CoCp2 adsorbed on amorphous SiO2 with 4.1 OH per nm², coverage 0.69 per nm², intact by r2SCAN+rVV10 (remark: one small patch, and a learned potential made the glass; the surface is metastable, as it has a lower form) => closest-contact distance between adsorbate C and surface H atoms not bonded to each other 2.17 Å, largest adsorption-induced change in Co-C bond length 0.069 Å, largest Δd(C-C) on adsorption 0.037 Å
ZrCl₄/wz-ZnO(101̄0), hydroxylated (terminal OH: 3.0 nm⁻², bridging OH: 3.0 nm⁻², H₂O: 3.0 nm⁻²), coverage 0.75 per nm², intact by r2SCAN+rVV10 (remark: a bond of the surface opens) => length of the shortest adsorbate-to-surface Zr-O bond 2.21 Å, shortest H···Cl hydrogen-bond distance (surface O-H donor) 2.56 Å, largest adsorption-induced change in Zr-Cl bond length 0.191 Å
Mo(CH3NCH2)(N(CH3)2)3 adsorbed on Si-terminated hexagonal MoSi2(10-11) by rev-vdW-DF2 (remark: some starts fell apart, so it may be short-lived) => net atoms-in-molecules (AIM) charge of the adsorbate -1.36 e, adsorption-induced work function shift Δφ for a surface area of 1.78 nm² per adsorbate -1.43 eV, wavenumber of the stiffest harmonic adsorbate mode 3057 cm^-1
pristine tungsten (110) surface, one impact of a neutral 25 eV F atom, incident along the normal, aimed at a point 0.1 Å from the highest W atom, on a line that passes 0.10 Å from W at the top and 1.48 Å from W 2.1 Å below the top, slab at 0 K, depths below the host's highest atom, negative above it by r2SCAN molecular dynamics (remark: the pseudopotentials make the closest collision's repulsion too high; one trajectory, not a mean) => instantaneous separation r between the projectile and its nearest neighbour at 23.2 fs 2.68 Å
interstitial H in amorphous In-Ga-O with an In/Ga atomic ratio of 1/2, mean over sites by HSE06 (relaxed in HSE06) (remark: a learned potential made the glass; not checked against measurements) => smallest single-jump barrier for the proton to move to another O, charge +1 0.76 eV
HfO₂ [Pca2₁, #29], oxygen–hafnium divacancy, charge -1, spin 1/2, on the O site with 3 Hf at a mean 2.10 Å, about C1 symmetry, nucleus: Hf with 7 O at 2.08 to 2.23 Å, 2.08 Å from the atom with the most spin by r2SCAN on HSE06 geometries (remark: this charge is never the stable one; the electron may be partly the host's own; the isotropic part lacks core polarization) => A_iso(¹⁷⁷Hf) -17.1 MHz, axial part (A∥ − A_iso)/2 of the ¹⁷⁷Hf hyperfine tensor -0.81 MHz
Al adatom on freestanding pristine 1H-MoS₂ monolayer, biaxially stretched by 2%, where it lands by r2SCAN+rVV10 (remark: this method missed its lab check) => out-of-plane distance from the centre plane of the sheet 3.25 Å
the gas-phase dissociation TaF5(OH2) → TaF4(OH2) + F by PBE0-D3(BJ)//ωB97X-D3(BJ) (remark: not checked against measurements) => bond dissociation energy (BDE) at 0 K 6.11 eV